Computed values

We ran r²SCAN on ScFeRh4Ga2 [P4/mmm] and found that its resistivity × MFP, worst axis is 70.5 ×10⁻¹⁶ Ω m².

When ordered PbI$_{1.75}$Br$_{0.25}$ [No. 156] is calculated with r²SCAN+rVV10, the ΔE$_f$ is -0.8 eV/atom.

We ran r²SCAN on SrCaZn2In2 [P-3m1] and found that its Ca quadrupolar coupling magnitude is 0.925 MHz, its frequency of the uppermost Ca NQR line is 0.198 MHz, its electric field gradient V$_{zz}$ at Zn is 5.84 ×10²¹ V/m², its electric field gradient asymmetry η at the zinc nucleus is 0.00, its Zn quadrupolar coupling magnitude is 17.2 MHz and its frequency of the uppermost Zn NQR line is 5.17 MHz.

When PtRh$_2$Y$_3$ [No. 123] is calculated with r²SCAN, the unscreened plasma energy of the conduction electrons is 5.05 eV, the minimum unscreened ħω_p over polarizations is 4.60 eV, the lowest bulk plasmon energy is 11.54 eV, the LSPR quality factor −ε′/ε″ (λ = 633 nm) is 0.59, the solar-weighted absorptance of an optically thick sample is 38 % and the T$_{lum}$ (film thickness 10 nm) is 45 %.